DFT results

1. amorphous Al$_2$O$_3$ with 7.2×10¹⁴ OH/cm², reaction C8H17S* + H2 → OctSH + H* at a full inhibitor layer of 1-octanethiol (bound by OctSH + OH* → C8H17S* + H2O; 4.5 per nm²), supercell area of 1.11 nm²: r2SCAN+rVV10 (remark: this method missed its lab check on layers' densities and losses; one patch of a glass that a learned potential made; the slab has a lower form) reaction barrier from the adsorbed state 1.46 eV, ΔE$_{TS}$ (vs. separated reactants) 1.40 eV, ΔE$_{rxn}$ (separated reactants → adsorbed products) 0.76 eV, reaction energy between isolated reactants and isolated products 1.76 eV, energy required to desorb the gaseous product 0.99 eV
2. Ru(0001) slab carrying a complete H adlayer in the fcc hollows, reaction Ru(tmm)(CO)3 → Ru(tmm)(CO)2* + CO* (Ru(tmm)(CO)3 = tricarbonyl(trimethylenemethane)ruthenium), supercell area of 1.01 nm²: RPBE//r2SCAN+rVV10 (remark: r2SCAN+rVV10 missed its lab check on barriers) reaction barrier from the adsorbed state 2.03 eV, ΔE$_{TS}$ (vs. separated reactants) 2.32 eV